DFT results

Bi3SbGe2O10 (P1) by hybrid DFT (HSE06) (remark: doubtful: it includes the strain energy of another functional's geometry) -> E_mix (ref. Bi2GeO5 and Sb2GeO5, both Cmc21) 3.055 meV per atom
tetragonal PbRh4Li4Si3 (I4mm) by PET-MAD-S 1.6 (machine-learned potential) -> cell volume per atom 16.9 Å³ per atom
hexagonal InCu (P6_3/mmc), [1-100] axis strained uniaxially by -1.5% by DFT-PBEsol -> cell volume per atom 18.2 Å³ per atom
rhombohedral Al4InAs4Sb (R3m) by PET-MAD-S 1.6+D3(BJ) (machine-learned potential) (remark: without LO-TO splitting) -> maximum zone-center phonon frequency (no LO-TO splitting) 386 cm^-1